DFT results

## Ca2PdCuN2 (Pmmm)
HSE results
remark: doubtful: it includes the strain energy of another functional's geometry
formation energy: -0.5 eV/atom

## LaMn2Ga2 (I4/mmm)
GGA-PBEsol results
remark: not the ground state
density of states within about 0.2 eV of the Fermi level: 1.033 states/eV per atom
spin polarisation near the Fermi level: -40.48 %
shear modulus (Hill average): 32.27 GPa
Young's modulus (Hill average): 85.95 GPa
elastic constant C11: 106.9 GPa
elastic constant C12: 79.50 GPa

## PdNi3Si4 (Amm2), -1% biaxial strain in the (100) plane
vdW-DF-cx results
density of states within about 0.2 eV of the Fermi level: 0.271 states/eV per atom

## ZrTi3Ag4In4 (P-43m)
evGW@r²SCAN results
remark: doubtful: the gap is so narrow that the bands may be crossed or inverted
calculated band gap: 0.1 eV

## CsRbTl2Hg2S4 (P2), -0.5% biaxial strain parallel to (001)
r²SCAN results
lattice constant a: 7.388 Å
lattice constant b: 5.751 Å
lattice constant c: 8.248 Å
density: 5.482 g/cm³
mean distance to the nearest neighbour: 2.669 Å
shortest distance from Hg to its first shell of neighbours: 2.339 Å

## Sr2LaRuO6 (R-3)
PBE0 results
remark: not the ground state
shear modulus (Hill average): 46.30 GPa
Young's modulus (Hill average): 124.2 GPa
elastic constant C11: 223.4 GPa
elastic constant C12: 108.2 GPa
elastic constant C13: 81.75 GPa
elastic constant C33: 195.1 GPa

## Ca3Mn2O5 (Immm)
GGA-PBEsol results
density of states within about 0.2 eV of the Fermi level: 0.153 states/eV per atom
spin polarisation near the Fermi level: -36.43 %
largest spin moment on one atom: 2.727 μB

## Au2P2SeS3 (P1)
rev-vdW-DF2 results
remark: doubtful: it includes the strain energy of another functional's geometry
formation energy: -0.1 eV/atom

## Ag2HgSiSe4 (I-42m)
PET-MAD-S 1.6 (machine-learned potential) results
remark: without LO-TO splitting
highest zone-center phonon frequency: 396 cm-1

## ordered Mg0.25Zn0.75O (P-4m2)
HSE results
volume: 12 Å³/atom

## ZrVRu2 (P4/mmm)
GGA-PBEsol results
remark: without LO-TO splitting
highest zone-center phonon frequency: 291 cm-1

## B5P3Sb2 (R3m), +2% biaxial strain parallel to (0001)
HSE results
volume: 15 Å³/atom

## SrCdO2 (P3121)
vdW-DF3-opt2 results
volume: 18 Å³/atom

## Zn3MoO6 (R3), -2% biaxial strain parallel to (0001)
GGA-PBEsol results
static dielectric constant: 28

## CuBaF3 (Pm-3m)
LDA results
density of states within about 0.2 eV of the Fermi level: 0.239 states/eV per atom

## CdSnSiO5 (C2/c), at 8 GPa
M06-2X results
calculated band gap: 8.0 eV

## ordered Mg0.4Cd0.6Te (I-4m2)
r²SCAN results
volume: 35 Å³/atom

## ordered Mg0.5Cd0.5Se (R3m), under uniaxial strain of -3.6% in the [0001] direction, other dimensions fixed
SevenNet-0 (machine-learned potential) results
energy relative to the unstrained cell: 8.097 meV/atom
uniaxial stress, positive in tension: -2.526 GPa

## FePdNi (I4mm)
HSE results
elastic constant C44: 32.37 GPa
largest spin moment on one atom: 3.449 μB

## KLu2TaO6 (C2/m)
PBE0+SOC results
calculated band gap: 6.3 eV

## TaTiRu3Co3 (P4mm)
WC results
density of states within about 0.2 eV of the Fermi level: 1.196 states/eV per atom

## RbTlSn2Cl6 (R3)
HSE results
formation energy: -1.3 eV/atom

## tetragonal KNbO3
HSE results
lattice constant a: 3.954 Å
lattice constant c: 4.150 Å
density: 4.607 g/cm³
mean distance to the nearest neighbour: 2.076 Å
longest distance from O to its first shell of neighbours: 1.988 Å
experiment: a = 3.997, c = 4.064 Å (tetragonal, phase above 224 C); KNbO3 (rhombic, Amm2): density = 4.64 g/cm³

## HgBiOSe (C2), in the unit cell of HgBiOS
HSE results
calculated band gap: 1.6 eV

## GeSbTe3 (R3m), under uniaxial strain of -2.4% in the [1-100] direction, other dimensions fixed
HSE results
calculated band gap: 0.0 eV

## MgAgP (P4/nmm)
r²SCAN results
density: 5.128 g/cm³
mean distance to the nearest neighbour: 2.613 Å
lattice constant a: 3.957 Å
lattice constant c: 6.747 Å
mean distance from the Ag site to its 12 nearest neighbours: 2.856 Å

## ordered TiSi0.5Ge1.5 (Amm2), in the unit cell of Mo2SiGe3
LDA results
density of states within about 0.2 eV of the Fermi level: 0.830 states/eV per atom

## Ta2RuNi (P4/mmm)
PET-OMat-S (machine-learned potential) results
formation energy: -0.2 eV/atom

## PtTeSe (P3m1)
r²SCAN results
density of states within about 0.4 eV of the Fermi level: 0.289 states/eV per atom
highest zone-centre vibration of the computed cell: 196.2 cm⁻¹

## GeBiTe2Se (C2), -1% biaxial strain parallel to (001)
r²SCAN+D3(BJ) results
longest distance from Ge to its first shell of neighbours: 2.583 Å
strain normal to the (001) plane: 0.866 %

## In4Co4BiSb3 (P-43m), +2% uniaxial strain along [110]
PET-OMat-S (machine-learned potential) results
remark: without LO-TO splitting
highest zone-center phonon frequency: 186 cm-1

## AgPSe (Pnma)
r²SCAN results
volume: 23 Å³/atom